PbIn₂MgCl₆ [R3, rhombohedral] / HSE06 / theoretical VBM–CBM gap: 4.24 eV